Calculated properties

Formula & Symmetry & Case & Method & Result \\
\hline
NiGa2O4 & Imma & (001) surface, ending in half a plane of Ga2O4 over Ga & r2SCAN+U & filled surface states above valence top 0.16 eV; tensile surface stress averaged over directions -0.1 N/m \\
Mg2Ni3O8 & C2/m & (001) surface, ending in O over O and 2 Ni and, on the other side, ending in Mg over 2 O & r2SCAN+U & mean surface energy 1.61 J/m²; filled surface states above valence top 0.48 eV; empty surface states below conduction bottom 0.24 eV; mean tensile surface stress averaged over directions -0.5 N/m \\